Simulation summary

GW (G0W0 from r²SCAN) run on monoclinic Y4GaInN6 (space group C2/m) finished: computed energy gap = 1.94 eV
optB86b-vdW run on SrZrO3 (space group Pnma), +1.2% uniaxial strain along [100] finished: computed energy gap = 3.78 eV
r²SCANh run on α-tetrathiafulvalene (C6H4S4) (space group P21/c), +1.5% biaxial strain in the (001) plane finished: computed energy gap = 2.17 eV
HSE run on BaAu2GeS2Se2 (space group P21212), on the lattice of SrAu2GeS2Se2 finished: computed energy gap = 1.84 eV
DD-RSH-CAM+SOC run on triclinic C14H10In2Cl4O4 (space group P-1), on the lattice of C14H10Al2Cl4O4 finished: computed energy gap = 5.68 eV
DFT-LDA run on orthorhombic carbon dioxide (space group Pnma) (remark: doubtful: the pseudopotential, basis or grid may have caused an error) finished: computed energy gap = 7.25 eV
rev-vdW-DF2 run on Hf2SnSSe5 (space group P3m1) finished: computed energy gap = 0.33 eV
r²SCAN+D3(BJ) run on YBr3 (space group R-3) finished: computed energy gap = 4.31 eV
GGA-PBEsol run on MnSeO4 (space group Cmcm) (remark: doubtful: the gap is so narrow that the bands may be crossed or inverted) finished: computed energy gap = 0.04 eV
HSE run on Pd2Ni3In2 (space group C2/m), +3% shear strain between [100] and [010] finished: computed energy gap = 0.00 eV
HSE run on monoclinic ZrCrNi4Te6 (space group Pm), on the lattice of ZrTiNi4Te6 (remark: doubtful) finished: computed energy gap = 0.00 eV
HSE run on cubic Ba2UZnO6 (space group Fm-3m) finished: computed energy gap = 3.73 eV